Simulation summary

formula & symmetry & case & experiment & theory & computed bandgap energy [eV] \\
\hline
MoHfS4 & - & sheet, on the lattice of MoReS4 & - & r2SCAN meta-GGA & 0.0 \\
ZrSi2C3 & No. 156 & on the lattice of TiSi2C3 & - & DFT-LDA & 0.6 \\
Al2GaPAs2 & No. 119 & +2% biaxial strain in the (001) plane & - & GW (G0W0@PBE) & 1.8 \\
B1 InN & - & - & InN (wurtzite, P63mc): band gap = 0.69 eV (298 K) & r2SCAN meta-GGA & 0.5 \\
K2CaC2O6 & R-3m & +3% biaxial strain in the (0001) plane, other dimensions held & - & PBEsol+D3 & 4.2 \\
WV & No. 65 & -1% biaxial strain in the (001) plane & - & revPBE & 0.0 \\
CdP4 & No. 92 & - & CdP4 (monoclinic, P21/c): band gap = 1.0 eV & DFT (PBEsol) & 0.9 \\
W3MoO12 & P4 & - & - & r2SCAN meta-GGA & 0.7 \\
Al3Ga2InN6 & No. 156 & - & - & HSE06@PBE & 2.2 \\
Al2CuLi & No. 225 & - & - & WC & 0.0 \\
GaInSSe & No. 187 & +0.75% biaxial strain in the (0001) plane & - & HSE06@PBE & 1.1 \\
SnSiO4 & No. 65 & -0.5% uniaxial strain along [001] & - & HSE06@PBE & 3.7 \\